Simulation summary

Ti2N (space group P42/mnm), Cr migration by the vacancy mechanism, on Ti's site, paired with a vacancy of Ti
functional: PBEsol on r2SCAN geometries
local magnetic moment on Cr in the transition state: 0 μB

Re (space group P63/mmc), Cr migration by the vacancy mechanism, on Re's site, paired with a vacancy of Re
functional: RPBE on r2SCAN geometries
local magnetic moment on Cr in the transition state: 0 μB

cubic WN (tungsten mononitride) (space group Pm-3m, #221), Cr diffusing interstitially
functional: optB86b-vdW on r2SCAN geometries
local magnetic moment on Cr in the transition state: 1.39 μB

tetragonal TiAl3 (titanium trialuminide) (space group I4/mmm, #139), Cr diffusion by exchange with a vacancy, starting from Cr on Al's site and a vacancy of Al, whose lowest pair has Cr moved to Ti's site
functional: PBEsol on r2SCAN geometries
m_Cr, lowest-energy state: 1.45 μB

hexagonal MoP (molybdenum phosphide) (space group P-6m2, #187), Cr diffusion by exchange with a vacancy, on Mo's site, paired with a vacancy of Mo
functional: PBEsol on r2SCAN geometries
local magnetic moment on Cr in the transition state: 0 μB

hexagonal Zr (zirconium) (space group P63/mmc, #194), Cr diffusing interstitially
functional: PBEsol on r2SCAN geometries
m_Cr, lowest-energy state: 0 μB